r2SCAN gives a Ga atom (neighbours O at 1.83, 1.85, 1.87 and 1.88 Å; nearest metal In at 2.95 Å) in amorphous 2:1:1 indium-gallium-zinc oxide (pristine structure from quench run 3) (remark: not checked against measurements; a learned potential made the glass) an initial-state ΔBE(Ga 1s) vs. the Ga mean in the defect-free film of 0.47 eV.
DD-PBE0 predicts that the Cl dopant at the O site of amorphous In-Ga-O with cation ratio In:Ga = 1:2 (at an O site originally bonded to Ga at 1.79 Å, Ga at 1.83 Å) (remark: a learned potential made the glass; not checked against measurements; one site in one model) has a (−1/+1) thermodynamic transition level below the conduction band edge of 0.27 eV.
transition-state theory on rev-vdW-DF2//r2SCAN+rVV10 gives the etch step CH3F(g) → CH3 (on 2 Ni) + F (on 1 Si) (CH3F breaking its C-F bond) on pristine NiSi(010) (Pnma, b < a, c) (cell area 1.13 nm²) (remark: not checked against measurements; the surface is metastable, as it has a lower form) a lg(r/s⁻¹) per free surface site at 25 °C, starting from the gas at a pressure of 1 Torr of -1.9, a lg(r/s⁻¹) per free surface site at 250 °C, starting from the gas at a pressure of 1 Torr of 0.1, a lg(r/s⁻¹) per free surface site at 600 °C, starting from the gas at a pressure of 1 Torr of 1.4, a log10 of the rate coefficient in s⁻¹ for crossing the activation barrier from the adsorbed state, 25 °C of 5.1 and a log10 of the rate coefficient in s⁻¹ for crossing the activation barrier from the adsorbed state, 250 °C of 8.2.
HISS + one-dimensional multiphonon theory with HSE06 coupling predicts that a Cd dopant on an Al site in wurtzite aluminum nitride (P6_3mc) (M_tot = 2 μ_B at q = +1, M_tot = 1 μ_B at q = 0) (remark: from an extrapolated curve; other routes probably dominate; such values missed their lab check badly, and real capture can be far faster) has a hole capture cross section by direct multiphonon emission at room temperature for the defect in charge state 0 of 1.8e-17 cm².
r2SCAN gives the 30° Shockley partial dislocation in boron phosphide (F-43m) (Burgers vector 1/6⟨112⟩, line along ⟨110⟩, glide plane (111), core structure: glide set, with its core atoms paired along the line, dipole array with cores 15 Å apart) (remark: not checked against measurements) a dislocation core energy per unit length (core radius rc = b), average of the B and P cores of 0.246 eV/Å, an average line energy of the B- and P-terminated dislocation cores, sum of core, elastic strain and fault terms of 0.796 eV/Å, a pre-logarithmic factor of the dislocation elastic energy of 0.300 eV/Å and an excess volume per unit length, mean of the B and P cores of 1.4 Å³/Å.
LAK + Landauer transport gives the asymmetric 27.8° grain boundary (2 -8 7)/(-10 4 1) (Σ13) in L12 Al3Li (remark: the same calculation in r2SCAN missed its lab check on pure metals' clean boundaries) an area-normalized resistance of 0.757 fΩ m², a mean electron reflection probability of 40.5 % and a Landauer conductance per unit area of 0.5356 ×10¹⁵ S/m².
r2SCAN + defect scattering theory gives a Cl dopant on a Ru site in Ru2Si (Pnma) (Ru site, Wyckoff 4c, nearest neighbor Si, dNN = 2.44 Å) (remark: not checked against measurements) a direction-averaged residual resistivity per atomic percent in the dilute limit of 66.3 μΩ cm per at.%, a specific residual resistivity along the a axis (dilute limit) of 88.2 μΩ cm per at.%, a Δρ0,b/c in the dilute limit of 38.5 μΩ cm per at.% and a specific residual resistivity along the c axis (dilute limit) of 72.2 μΩ cm per at.%.
PBEsol predicts that an adsorbed copper cluster of 6 atoms on clean ZrN(100) (lowest-energy structure found, unreacted with the surface) (remark: the same calculation in r2SCAN+rVV10 missed its lab check) has an average adatom–adatom binding energy per atom of the cluster, isolated-adatom reference (positive = attractive) of 0.91 eV, an E_(N−1) + E1 − EN (adsorbed clusters and isolated adatom) of 1.25 eV, an E_f/atom, referenced to the bulk metal of 0.81 eV, a cohesive energy per atom of the adsorbed cluster, including its bonding to the surface, vs. free atoms (positive = bound) of 3.26 eV, an E_frag (4 + 2 atoms, fragments adsorbed) of 1.83 eV and an E_frag (3 + 3 atoms, fragments adsorbed) of 2.21 eV.
ωB97M-V//ωB97X-D3(BJ) predicts that gaseous SiMe2Ph (name: dimethyl(phenyl)silicon) has an energy change of the cation on relaxation from the neutral geometry of -0.96 eV and an anion relaxation energy (E_relaxed − E_neutral geometry) of -0.50 eV.
PBEsol predicts that La2Zn5Sn (Cmcm) (geometry optimized at the r²SCAN level, axis convention a < c < b) has a G/A (ballistic) across (111) of 0.321 ×10¹⁵ S/m².
r2SCAN predicts that an O atom (bonded to 3 Zn; 1.53 Å from the defect) at interstitial H (charge +1; as a hydroxyl; nearest metals Zn at 2.3 Å, Zn at 2.4 Å, In at 2.4 Å, Zn at 2.4 Å and In at 2.8 Å) in a-InZnO (In:Zn = 1:2) (remark: not checked against measurements; a learned potential made the glass; without the cell's charged background, about 0.2 eV higher per unit of positive charge; with the core hole its sign may differ) has an initial-state ΔBE(O 1s) vs. the O mean in the defect-free film of -0.25 eV and a defect-induced initial-state shift in the O 1s binding energy of the same atom of 0.34 eV.
PBE0-D3(BJ)//ωB97X-D3(BJ) predicts that the gas-phase dissociative ionization e⁻ + GaBr3(SMe2) → GaBr3 + Me2S⁺ + 2 e⁻ (remark: not checked against measurements) has a 0 K thermochemical limit for the reaction of 9.60 eV.
r2SCAN gives the 13 O atoms (those within 4 Å of the defect) at an O vacancy holding one H (charge +1; as H on metal; the missing O was bonded to 3 In and 1 Zn; nearest metals In at 2.1 Å, In at 2.3 Å, Zn at 2.3 Å, In at 2.4 Å and Zn at 3.2 Å) in amorphous 4:2:3 indium-gallium-zinc oxide (remark: not checked against measurements; a learned potential made the glass; without the cell's charged background, about 0.2 eV higher per unit of positive charge) an initial-state ⟨EB(defect) − EB(no defect)⟩ for the O 1s level of the same atoms of 0.18 eV.
rev-vdW-DF2 predicts that the reaction Mo(N(CH3)2)(NH)* + H* → Mo(NH)* + HN(CH3)2* on Mo/N-terminated β-Mo2N(001) (remark: the saddle is only one stage's, and another may be higher; a much lower path may exist; DFT didn't follow the whole path) has a dTS(Mo-N), breaking bond of 2.05 angstrom, a forming N-H bond distance at the TS of 1.62 angstrom, a TS imaginary mode frequency with a frozen slab (absolute value) of 193 cm^-1, a net charge on the adsorbate at the saddle point (Bader partitioning) of -0.13 e and a zero-point energy contribution to the forward activation barrier of 0.05 eV.
a mean-field microkinetic model on r2SCAN+rVV10//rev-vdW-DF2 (worse than guessing on published processes) predicts that thermal ALD of Ru on Ru(10-15) from RuCp2, then O3 (doses: 10 Pa for 2 s then 100 Pa for 10 s, with 5 s purges) (remark: this model missed its lab check; every site acts as a step edge in the model; the precursor already loosens a ligand as it lands; the model has no sink for the precursor's carbon, so any that stays limits growth; no sign that the precursor is stable; saturation is unsure, as dense layers rebuild the surface; the window has gaps) has a top of the ALD temperature window over a 50 to 400 °C sweep of 400 °C.
r2SCAN + defect scattering theory predicts that a Cl dopant on an Al site in Ni2Al3 (P-3m1) (Al 2d site) (remark: not checked against measurements) has a direction-averaged residual resistivity per atomic percent in the dilute limit of 27.8 μΩ cm per at.%, a specific residual resistivity along the a axis (dilute limit) of 22.7 μΩ cm per at.% and a specific residual resistivity along the c axis (dilute limit) of 37.8 μΩ cm per at.%.